{"compound": "Mg2Pd2Ga", "space_group": "Immm", "system": "(001) surface", "method": "RPBE", "remark": "on (001), next to Pd", "barrier to splitting gaseous H2 in RPBE [eV]": 1.05, "transition-state energy for splitting H2 in RPBE [eV]": 1.05, "energy of H2's fragments side by side in RPBE [eV]": 0.49}
{"compound": "hexagonal Ca2Rh12Sb7", "space_group": "P-6, #174", "system": "(10-10) face", "method": "RPBE", "remark": "on the Rh2Sb side of (10−10), nearest to Rh", "barrier to splitting gaseous H2 in RPBE [eV]": 0.02}